{"formula": "adsorbed CHCHCHCC on Mo(111)", "xc": "rev-vdW-DF2", "shortest bond from adsorbate C to surface Mo [Å]": 2.12, "longest C-C bond length within the adsorbate [Å]": 1.45, "longest C-H bond length within the adsorbate [Å]": 1.12}
{"formula": "CH₃CH₂CH* on the Mo/N-terminated β-Mo₂N(001) surface", "xc": "rev-vdW-DF2", "shortest bond from adsorbate C to surface Mo [Å]": 2.27, "shortest bond from adsorbate H to surface Mo [Å]": 1.94, "longest C-H bond length within the adsorbate [Å]": 1.23, "C-C bond length within the adsorbate [Å]": 1.53}